tetragonal La4Cu3Sb8 (#121) was studied in r²SCAN+rVV10, where its states at Fermi level with spin-orbit coupling equals 0.33 per eV per atom.

Within r2SCAN, LaWON2 (P21/c) is found to have a states at Fermi level with spin-orbit coupling of 0.13 per eV per atom and a cohesive energy with spin-orbit coupling of 6.61 eV/atom.

Within r2SCAN, Ca3Ni2Pt7 (R-3m) is found to have a states at Fermi level with spin-orbit coupling of 0.48 per eV per atom and a cohesive energy with spin-orbit coupling of 5.04 eV/atom.

triclinic Hf11N12 (#2) was studied in r2SCAN, where its states at Fermi level with spin-orbit coupling equals 0.22 per eV per atom and its cohesive energy with spin-orbit coupling equals 7.28 eV/atom.

tetragonal Ba2Ag3InSn4 (#115) was studied in r2SCAN, where its states at Fermi level with spin-orbit coupling equals 0.42 per eV per atom.

Within r2SCAN, hexagonal Zr3Ni2PtZn3 (#189) is found to have a states at Fermi level with spin-orbit coupling of 0.61 per eV per atom and a cohesive energy with spin-orbit coupling of 4.51 eV/atom.

Within r2SCAN, orthorhombic SrAu4Si (#63) is found to have a states at Fermi level with spin-orbit coupling of 0.30 per eV per atom.

monoclinic Ni5RhTe12 (#12) was studied in r²SCAN+rVV10, where its states at Fermi level with spin-orbit coupling equals 0.45 per eV per atom.

Within r2SCAN, monoclinic Fe2Ni6Pt (#12) is found to have a states at Fermi level with spin-orbit coupling of 0.84 per eV per atom and a cohesive energy with spin-orbit coupling of 4.75 eV/atom.

rhombohedral CuInTe2 (#160) was studied in r²SCAN+rVV10, where its states at Fermi level with spin-orbit coupling equals 0.08 per eV per atom.

Ba2GaGeTe5 (Cmc21) was studied in r²SCAN+rVV10, where its states at Fermi level with spin-orbit coupling equals 0.38 per eV per atom.

Hf2Te3S (C2/m) was studied in r²SCAN+rVV10, where its states at Fermi level with spin-orbit coupling equals 0.11 per eV per atom.